First-principles data

polar o-phase (Pca21) Hf0.5Zr0.5O2 (110) film with 4 layers of metal ions and vacuum on both sides, polar axis along c, alternating Hf and Zr planes, clean surfaces / one-shot HSE06 on r2SCAN+rVV10 orbitals and geometries (remark: not checked against measurements) / surface energy (mean of both faces): 1.51 J/m² / energy relative to the bulk monoclinic (P21/c) phase: 936.0 meV per cation / energy of the crystal that it was cut from relative to the bulk monoclinic (P21/c) phase: 66.7 meV per cation
free-standing (110) slab of monoclinic (P21/c) HfO2 with 8 cation layers, NH3 adsorbed on both faces, 1 per 38 Å² on each / LDA on r2SCAN+rVV10 geometries (remark: not checked against measurements) / surface energy (mean of both faces, relative to the crystal and free NH3 at 0 K): 0.92 J/m² / energy relative to the bulk monoclinic (P21/c) phase and free NH3 at 0 K: 271.2 meV per cation / energy change from the bare film (per NH3 taken up, negative if favorable): -1.894 eV
T-phase (P42/nmc) ZrO2 (110) film with 4 layers of metal ions and vacuum on both sides, orientation given in the axes of a 3.6 × 3.6 × 5.2 Å cell, both faces clean, constrained to its original symmetry / LDA on r2SCAN+rVV10 geometries (remark: not checked against measurements; keeps its phase only while its symmetry is held) / surface energy (mean of both faces): 2.35 J/m² / energy relative to the bulk monoclinic (P21/c) phase: 1024.3 meV per cation / magnitude of the difference between its faces' vacuum levels: 0.00 eV
a free-standing (110) film of 4 cation layers cut from rutile (P42/mnm) TiO2, bare / HSE06 on r2SCAN+rVV10 geometries (remark: not checked against measurements) / surface energy (mean of both faces): 0.48 J/m² / magnitude of the difference between its faces' vacuum levels: 0.00 eV